First-principles data

With RPBE ΔSCF on r2SCAN+rVV10 geometries, we obtain for a surface W atom (bonded to 2 H and 10 W; level with the adsorbate-free surface's top heavy atom) beside the adsorbed product of the step H2 → H* + H* (H2 dissociates at a bond to H) on pristine W(110) (adsorbed at a surface density of 0.88 × 10¹⁴ per cm²) (remark: its lab check passed, but had no case like this; the product may have lower forms) a binding energy of the W 4f7/2 photoemission line (zero at the Fermi level, calibrated using one measured line) of 31.26 eV and a W 4f7/2 core-level shift with respect to the substrate line of -0.13 eV.